DFT results

Mo3Te3I (space group R-3), (10-11) face
functional: RPBE
RPBE ΔE_ads(*H): 0.29 eV
ΔE_OH* (RPBE): 0.32 eV
DFT-RPBE adsorption energy of atomic hydrogen minus that of OH: -0.04 eV

La3MoO6 (space group R-3)
functional: r2SCAN+U+rVV10
cell volume per atom: 16.3 A^3/atom

NbZrO4 (space group C2/m), neutral missing Zr atom, in the zirconium-rich limit
functional: DFT-r2SCAN
E_form: 4.40 eV

W3TaLiTe2S6 (space group P6_3/mmc)
functional: DFT-r2SCAN
G: 33 GPa
Young's modulus: 81 GPa